crystal	system	method	remark	doped-site bond distance d_avg, averaged over the 3 nearest neighbours [Å]
orthorhombic BaSi₂	Au_Si defect (site 1 of 3), site fraction 1/32	HSE06	doubtful: a label or description may not fit the structure that was computed	2.833